Calculated properties

antipolar orthorhombic (Pbca) Hf0.25Zr0.75O2 with Gd on 12.5% of the cation sites and compensating vacancies on 3.12% of the O sites, stress-free, one quasi-random Zr21Hf7Gd4O62 cell by r2SCAN+rVV10 → effective number of nearest neighbors of Gd 6.8, average first-shell bond length of Gd 2.319 angstrom, effective number of nearest neighbors of Zr 6.6, average first-shell bond length of Zr 2.145 angstrom, effective number of nearest neighbors of Hf 6.5, average first-shell bond length of Hf 2.120 angstrom